Simulation summary

vanadium(III) oxide chloride, 2D form, +1.2% equibiaxial in-plane strain / DFT-r2SCAN / mean nearest-neighbour distance: 2.114 angstrom / height difference Δz between the highest and lowest atoms: 5.169 angstrom / minimum distance from Cl to its nearest neighbors: 2.382 angstrom / distance from chlorine to the furthest atom in its first coordination sphere: 2.382 angstrom
orthorhombic Sn2Pb3Se2Te3 in Imm2 / HSEsol / calculated direct gap E_g,dir: 0.242 eV